Simulation summary

At the r2SCAN+rVV10 level, monoclinic K3LaPr2Te6 (C2/m) shows an electron density-of-states effective mass of 1.3 m0, an effective conduction band density of states (300 K) of 3.8e+19 cm⁻³, a gap to the next-higher conduction band of 0.25 eV, an effective mass of a hole (m*_h) of 0.64 m0, a valence-band density-of-states effective mass of 1.2 m0 and a N_V (300 K) of 3.1e+19 cm⁻³.